DFT results

r²SCAN+rVV10 run on C13H20O6S (P-1) finished: E_form = -0.39 eV/atom
r²SCAN+U run on Cl6FeLiRb2 (Fm-3m) finished: E_form = -1.78 eV/atom